C$_{8}$H$_{6}$IN (space group P$\bar{1}$) was studied in GLLB-SC, where its average electron effective mass equals 3.47 m₀. Zr$_{3}$Se (space group Cmcm) (+4.5% uniaxial strain along [010]) was studied in HSE06, where its electronic density of states near the Fermi level (within about 0.2 eV) equals 0.512 states/eV per atom, its energy relative to the unstrained structure equals 20.84 meV per atom and its longitudinal stress in uniaxial tension (+) or compression (−) equals 6.680 GPa. PbSnSe$_{2}$ (space group Amm2) (-1% uniaxial strain along [010]) was studied in LDA, where its atomic volume equals 26.1 Å^3/atom. NiAgPt$_{5}$ (space group R3m) was studied in r2SCAN+rVV10, where its electronic density of states near the Fermi level (within about 0.2 eV) equals 1.067 states/eV per atom, its degree of spin polarisation around E$_{F}$ equals -5.85 % and its largest atomic spin magnetic moment equals 0.992 μ_B. Within MACE-MPA-0 (machine-learned potential), Cu$_{3}$InO$_{6}$ (space group Cmmm) (remark: without LO-TO splitting) is found to have a highest Γ-point phonon frequency of 515 cm-1. Yb$_{3}$InC (space group Pm$\bar{3}$m) was studied in PBEsol, where its formation energy from the elements equals -0.05 eV per atom. Ti4NbW3Cu4 (space group P-1) (at 5 GPa) was studied in r2SCAN, where its maximum first-shell bond length around niobium equals 3.152 Å and its relative change in volume ΔV/V$_{0}$ equals -2.594 %. RuCoNi$_{2}$Si$_{8}$ (space group R$\bar{3}$m) (-1% uniaxial strain along [1-100]) was studied in PBEsol, where its atomic volume equals 13.2 Å^3/atom. Within HSE06, LuAgO$_{2}$ (space group P6$_{3}$/mmc) is found to have a B$_{0}$ of 119 GPa. Within HSE06, Al$_{3}$B$_{2}$Sb$_{5}$ (space group I$\bar{4}$m2) (-4.5% biaxial strain in the (001) plane) is found to have a length of lattice vector a of 3.877 Å, a c of 30.60 Å, a density ρ of 5.138 g cm⁻³, an average distance from each atom to its closest neighbor of 2.445 Å, a d$_{min}$(B–first shell) of 2.314 Å and a maximum first-shell bond length around boron of 2.320 Å. Within r2SCAN, ZrV$_{2}$Te$_{4}$ (space group Cm) is found to have a magnetic moment of 0.00 μB per atom. Tl2Ga2S3Te (space group Pm) was studied in PBEsol, where its B$_{0}$ equals 33 GPa.